Simulation summary

According to optB88-vdW//r2SCAN+rVV10, the reaction [C4H11O2Si]* + Ru(tmm)(CO)3 → [C4H11O2Si]Ru(tmm)(CO)2* + CO (Ru(tmm)(CO)3 = tricarbonyl(trimethylenemethane)ruthenium) at a full inhibitor layer of butyltrihydroxysilane (bound by Si(nBu)(OH)3 + H* → SiC4H11O2* + H2O; 2.8 per nm²), less one molecule per cell, on amorphous SiO2 with 4.1 OH/nm² (slab cell with a surface area of 1.45 nm²) (remark: not checked against measurements; from a constrained structure, not a true saddle; one patch of a glass that a learned potential made; the slab has a lower form) has an ETS relative to the separated reactants of 0.88 eV and an activation energy Ea referenced to the adsorbed state of 1.79 eV.